Simulation summary

Calculations on W-site-doped 2H-WSe2 (P63/mmc) with an atomic ratio Hf/(W + Hf) of 4.17% (6.7×10²⁰ cm⁻³) (bulk layered material, ordered neutral dopants, lattice constants fixed at pristine r2SCAN+rVV10 values, SOC neglected) with LAK on r2SCAN+rVV10 geometries (remark: not checked against measurements) yield a shift on doping of the lowest level into which the conduction band edge splits of -0.011 eV, a spectral weight of the lowest level into which the conduction band edge splits of 37 %, a shift on doping of the second-lowest level into which the conduction band edge splits of 0.051 eV, a spectral weight of the second-lowest level into which the conduction band edge splits of 29 %, a shift on doping of the third-lowest level into which the conduction band edge splits of 0.124 eV and a spectral weight of the third-lowest level into which the conduction band edge splits of 29 %. With TASK on r2SCAN+rVV10 geometries, we obtain for Mo-site-doped 2H-MoS2 (P63/mmc) with an atomic ratio Fe/(Mo + Fe) of 4.17% (7.7×10²⁰ cm⁻³) (no SOC, bulk layered, periodic neutral dopants at the undoped r2SCAN+rVV10 lattice constants, mm2 site) (remark: not checked against measurements; another form is close in energy, and other methods may prefer it) a shift on doping of the lowest level into which the conduction band edge splits (minority spin) of -0.131 eV, a spectral weight of the lowest level into which the conduction band edge splits (minority spin) of 15 %, a shift on doping of the second-lowest level into which the conduction band edge splits (minority spin) of -0.017 eV, a spectral weight of the second-lowest level into which the conduction band edge splits (minority spin) of 29 %, a shift on doping of the third-lowest level into which the conduction band edge splits (minority spin) of 0.041 eV and a spectral weight of the third-lowest level into which the conduction band edge splits (minority spin) of 30 %. Calculations on Se-doped SiGe (F-43m, 7.3×10²⁰ cm⁻³, 3.12% of Ge sites substituted) (ordered-alloy model without spin-orbit coupling, periodic arrangement of neutral dopant atoms, undoped bulk r2SCAN cell dimensions) with r2SCAN (remark: not checked against measurements; its carriers are neither clearly free nor bound; the conduction band edge is ill-defined) yield a shift on doping of the lowest level into which the conduction band edge splits of -0.251 eV, a spectral weight of the lowest level into which the conduction band edge splits of 53 %, a shift on doping of the second-lowest level into which the conduction band edge splits of 0.017 eV, a spectral weight of the second-lowest level into which the conduction band edge splits of 19 %, a shift on doping of the third-lowest level into which the conduction band edge splits of 0.259 eV and a spectral weight of the third-lowest level into which the conduction band edge splits of 27 %. Calculations on BN in the cubic F-43m structure with 3.12% of the N atoms replaced by Ge (2.7×10²¹ cm⁻³) (ordered neutral dopants, r2SCAN lattice parameters of the pristine host, site symmetry 3m, spin-orbit coupling neglected) with r2SCAN (remark: not checked against measurements; another form is close in energy, and other methods may prefer it) yield a shift on doping of the lowest level into which the conduction band edge splits (minority spin) of -0.060 eV, a spectral weight of the lowest level into which the conduction band edge splits (minority spin) of 31 %, a shift on doping of the second-lowest level into which the conduction band edge splits (minority spin) of 0.097 eV and a spectral weight of the second-lowest level into which the conduction band edge splits (minority spin) of 65 %. Calculations on S-site-doped 2H-MoS2 (P63/mmc) with an atomic ratio Br/(S + Br) of 1% (3.7×10²⁰ cm⁻³) (bulk, supercell with neutral dopants, fixed undoped r2SCAN+rVV10 lattice, Wyckoff site symmetry m, spin-orbit coupling omitted) with r2SCAN on r2SCAN+rVV10 geometries (remark: not checked against measurements; another form is close in energy, and other methods may prefer it) yield a shift on doping of the lowest level into which the conduction band edge splits (majority spin) of -0.345 eV, a spectral weight of the lowest level into which the conduction band edge splits (majority spin) of 10 %, a shift on doping of the second-lowest level into which the conduction band edge splits (majority spin) of -0.055 eV, a spectral weight of the second-lowest level into which the conduction band edge splits (majority spin) of 30 %, a shift on doping of the third-lowest level into which the conduction band edge splits (majority spin) of 0.007 eV and a spectral weight of the third-lowest level into which the conduction band edge splits (majority spin) of 50 %. With LAK on r2SCAN geometries, we obtain for Pb-doped InGaZnO4 (R3m, 25% of Ga sites substituted, 3.1×10²¹ cm⁻³) (Ga and Zn on separate crystal planes, periodically arranged neutral dopants, cell fixed to the undoped r2SCAN one, spin-orbit interaction omitted) (remark: not checked against measurements; its carriers are neither clearly free nor bound; the conduction band edge is ill-defined) a shift on doping of the lowest level into which the conduction band edge splits (majority spin) of -1.212 eV, a spectral weight of the lowest level into which the conduction band edge splits (majority spin) of 69 %, a shift on doping of the second-lowest level into which the conduction band edge splits (majority spin) of 1.352 eV and a spectral weight of the second-lowest level into which the conduction band edge splits (majority spin) of 28 %. Calculations on Zn2SnO4 (P4122) with W on 6.25% of the Zn sites (1.5×10²¹ cm⁻³) (periodic array of neutral dopants, site beside 6 O, at the undoped r2SCAN lattice, site symmetry 2, no spin-orbit coupling) with LAK on r2SCAN geometries (remark: not checked against measurements) yield a shift on doping of the lowest level into which the conduction band edge splits (majority spin) of -0.129 eV, a spectral weight of the lowest level into which the conduction band edge splits (majority spin) of 74 %, a shift on doping of the second-lowest level into which the conduction band edge splits (majority spin) of 0.139 eV and a spectral weight of the second-lowest level into which the conduction band edge splits (majority spin) of 24 %. Calculations on Sb-doped InGaZnO4 (R3m, 11.1% of Zn sites substituted, 1.4×10²¹ cm⁻³) (crystalline, Ga and Zn in distinct layers, ordered neutral dopants, lattice constants fixed at pristine r2SCAN values, dopant site symmetry m, SOC neglected) with r2SCAN (remark: not checked against measurements; another form is close in energy, and other methods may prefer it) yield a shift on doping of the lowest level into which the conduction band edge splits of -0.971 eV, a spectral weight of the lowest level into which the conduction band edge splits of 46 %, a shift on doping of the second-lowest level into which the conduction band edge splits of 0.580 eV and a spectral weight of the second-lowest level into which the conduction band edge splits of 52 %. With LAK on r2SCAN geometries, we obtain for C-doped GaSb (F-43m, 5.5×10²⁰ cm⁻³, 3.12% of Ga sites substituted) (ordered doping with neutral centers, lattice parameters constrained to undoped r2SCAN+rVV10 values, excluding spin-orbit coupling) (remark: not checked against measurements; the conduction band edge is ill-defined) a shift on doping of the lowest level into which the conduction band edge splits (majority spin) of -0.929 eV, a spectral weight of the lowest level into which the conduction band edge splits (majority spin) of 27 %, a shift on doping of the second-lowest level into which the conduction band edge splits (majority spin) of 0.077 eV and a spectral weight of the second-lowest level into which the conduction band edge splits (majority spin) of 58 %. With r2SCAN, we obtain for Mg-doped GaAlAs2 (P-4m2, 1.4×10²¹ cm⁻³, 12.5% of Ga sites substituted) (ordered-alloy model without spin-orbit coupling, periodic arrangement of neutral dopant atoms, undoped bulk r2SCAN cell dimensions) (remark: not checked against measurements) a shift on doping of the lowest level into which the conduction band edge splits of 0.058 eV, a spectral weight of the lowest level into which the conduction band edge splits of 49 %, a shift on doping of the second-lowest level into which the conduction band edge splits of 0.446 eV and a spectral weight of the second-lowest level into which the conduction band edge splits of 37 %. With LAK on r2SCAN geometries, we obtain for InAlP2 in space group P-4m2 doped to 3.4×10²⁰ cm⁻³ with Te on the P sublattice (1.56% of sites) (ordered-alloy model without spin-orbit coupling, periodic arrangement of neutral dopant atoms, undoped bulk r2SCAN cell dimensions) (remark: not checked against measurements) a shift on doping of the lowest level into which the conduction band edge splits of -0.090 eV, a spectral weight of the lowest level into which the conduction band edge splits of 46 %, a shift on doping of the second-lowest level into which the conduction band edge splits of 0.008 eV and a spectral weight of the second-lowest level into which the conduction band edge splits of 50 %. Calculations on hexagonal SiC (4H, P6₃mc) containing 7.6×10²⁰ Bi atoms/cm³ in place of 1.56% of the C atoms (periodically repeated neutral dopants, h site coordinated by 4 Si, r2SCAN lattice constants of the pristine host, site symmetry 3m, no SOC) with TASK on r2SCAN geometries (remark: not checked against measurements; another form is close in energy, and other methods may prefer it) yield a shift on doping of the lowest level into which the conduction band edge splits of -0.512 eV, a spectral weight of the lowest level into which the conduction band edge splits of 22 %, a shift on doping of the second-lowest level into which the conduction band edge splits of -0.077 eV, a spectral weight of the second-lowest level into which the conduction band edge splits of 9 %, a shift on doping of the third-lowest level into which the conduction band edge splits of 0.028 eV and a spectral weight of the third-lowest level into which the conduction band edge splits of 65 %. With LAK on r2SCAN+rVV10 geometries, we obtain for γ-InSe (R3m) with Ge on 6.25% of the In sites (1.1×10²¹ cm⁻³) (bulk layered crystal, periodic array of neutral dopants, site beside 3 Se and 1 In (in its layer's upper half, along z), at the undoped r2SCAN+rVV10 lattice, site symmetry 3m, no spin-orbit coupling) (remark: not checked against measurements; another form is close in energy, and other methods may prefer it; its carriers are neither clearly free nor bound; the conduction band edge is ill-defined) a shift on doping of the lowest level into which the conduction band edge splits (minority spin) of -0.603 eV, a spectral weight of the lowest level into which the conduction band edge splits (minority spin) of 36 %, a shift on doping of the second-lowest level into which the conduction band edge splits (minority spin) of 0.174 eV and a spectral weight of the second-lowest level into which the conduction band edge splits (minority spin) of 59 %. With LAK on r2SCAN geometries, we obtain for ZnTe (F-43m) with N on 6.25% of the Te sites (1.1×10²¹ cm⁻³) (periodic array of neutral dopants, at the undoped r2SCAN+rVV10 lattice, no spin-orbit coupling) (remark: not checked against measurements) a shift on doping of the lowest level into which the conduction band edge splits of -0.636 eV, a spectral weight of the lowest level into which the conduction band edge splits of 71 %, a shift on doping of the second-lowest level into which the conduction band edge splits of 0.806 eV, a spectral weight of the second-lowest level into which the conduction band edge splits of 15 %, a shift on doping of the third-lowest level into which the conduction band edge splits of 1.204 eV and a spectral weight of the third-lowest level into which the conduction band edge splits of 10 %. Calculations on Si-doped BAs (F-43m, 5.7×10²⁰ cm⁻³, 1.56% of B sites substituted) (neutral dopants on a regular lattice, r2SCAN cell of the dopant-free crystal, SOC off) with TASK on r2SCAN geometries (remark: not checked against measurements) yield a shift on doping of the lowest level into which the conduction band edge splits of -0.081 eV, a spectral weight of the lowest level into which the conduction band edge splits of 87 %, a shift on doping of the second-lowest level into which the conduction band edge splits of -0.029 eV and a spectral weight of the second-lowest level into which the conduction band edge splits of 12 %. Calculations on hexagonal SiC (4H, P6₃mc) containing 3.8×10²⁰ Bi atoms/cm³ in place of 0.781% of the C atoms (periodically repeated neutral dopants, h site coordinated by 4 Si, r2SCAN lattice constants of the pristine host, site symmetry 3m, no SOC) with LAK on r2SCAN geometries (remark: not checked against measurements; another form is close in energy, and other methods may prefer it; its carriers are neither clearly free nor bound; the conduction band edge is ill-defined) yield a shift on doping of the lowest level into which the conduction band edge splits (majority spin) of -0.574 eV, a spectral weight of the lowest level into which the conduction band edge splits (majority spin) of 12 %, a shift on doping of the second-lowest level into which the conduction band edge splits (majority spin) of -0.090 eV, a spectral weight of the second-lowest level into which the conduction band edge splits (majority spin) of 14 %, a shift on doping of the third-lowest level into which the conduction band edge splits (majority spin) of 0.004 eV and a spectral weight of the third-lowest level into which the conduction band edge splits (majority spin) of 65 %.